When a surface Ru atom (bonded to 2 H and 9 Ru; level with the adsorbate-free surface's top heavy atom; one of 2 alike) beside reacted CF2 (turned into CHF2 (with H from the slab, on Ru)) on Ru(0001) with 1 ML of H in fcc sites (0.99 nm⁻² coverage) is calculated with RPBE ΔSCF on r2SCAN+rVV10 geometries (remark: its lab check passed, but had no case like this; other products may be lower), the Ru 3d5/2 core-electron binding energy (CEBE) from EF on a scale anchored to one measured line is 279.73 eV and the Ru 3d5/2 BE shift from the substrate signal is -0.27 eV.